Simulation summary

| Compound | Symmetry | Functional | Remark | Formation energy per atom [eV/atom] |
|---|---|---|---|---|
| SnSi11 | Cm | GGA-PBE | doubtful: it includes the strain energy of another functional's geometry | 0.07 |
| tetragonal LaIrGe | No. 109 | GGA-PBE | - | -0.83 |
| HgZnO2 | P3m1 | vdW-DF-cx | - | -1.07 |
| WMoS4 | P-6m2 | optB88-vdW | - | -1.18 |